Calculated properties

rhombohedral ytterbium magnesium ruthenium oxide Yb<sub>2</sub>MgRuO<sub>6</sub> [R-3] by r2SCAN meta-GGA → hole effective mass in the ab plane 43 mₑ, c-axis hole mass m<sub>h</sub>,c 29 mₑ
monoclinic MnCu<sub>2</sub>Zn<sub>6</sub> intermetallic [C2/m] by r2SCAN meta-GGA → max. atomic-sphere spin moment m<sub>s</sub> 3.70 Bohr magnetons
cubic lanthanum manganese titanium oxide LaMn<sub>3</sub>Ti<sub>4</sub>O<sub>12</sub> [Im-3] by r2SCAN+U → imaginary dielectric function ε<sub>2</sub> (interband only) at 0.5 eV 6.8, imaginary dielectric function ε<sub>2</sub> (interband only) at 0.75 eV 3.8, imaginary dielectric function ε<sub>2</sub> (interband only) at 1 eV 0.59, imaginary dielectric function ε<sub>2</sub> (interband only) at 1.25 eV 0.19, imaginary dielectric function ε<sub>2</sub> (interband only) at 1.5 eV 0.08, imaginary dielectric function ε<sub>2</sub> (interband only) at 2 eV 1.4
tetragonal LaNi<sub>2</sub>AsP [P4/nmm] by r2SCAN meta-GGA (remark: metallic, and in good metals electrons carry most of the heat) → bulk modulus divided by modulus of rigidity 1.97, longitudinal acoustic velocity 5.48 km s⁻¹, transverse elastic wave velocity v<sub>t</sub> 3.01 km s⁻¹, average elastic wave velocity v<sub>m</sub> 3.36 km s⁻¹, θ<sub>D</sub> 395 K, κ<sub>min</sub> 1.0 W m-1 K-1
hexagonal ordered W<sub>0.875</sub>Mo<sub>0.125</sub>Se<sub>2</sub> [P-6m2] by r2SCAN+rVV10 → W 5d PDOS per atom integrated over occupied states 5.0, normalized first moment of the occupied W 5d projected density of states about the VBM -3.21 eV, Mo 4d PDOS per atom integrated over occupied states 5.3, normalized first moment of the occupied Mo 4d projected density of states about the VBM -3.00 eV, Se 4p PDOS per atom integrated over occupied states 4.2, normalized first moment of the occupied Se 4p projected density of states about the VBM -3.74 eV
monoclinic francium americium fluoride FrAm<sub>2</sub>F<sub>8</sub> [C2/m] by r2SCAN meta-GGA → ⟨V<sub>Bader</sub>⟩(Fr) 35.6 Å3, ⟨V<sub>Bader</sub>⟩(Am) 15.9 Å3, ⟨V<sub>Bader</sub>⟩(F) 14.4 Å3
orthorhombic magnesium nickel silicide Mg<sub>5</sub>Ni<sub>6</sub>Si [Immm] by r2SCAN meta-GGA → calculated energy gap 0.00 eV
C14H13N3O8 [P-1] by HSE06 hybrid DFT → calculated E<sub>g</sub> (direct) 2.45 eV, calculated electronic band gap E<sub>g</sub> with SOC included 2.43 eV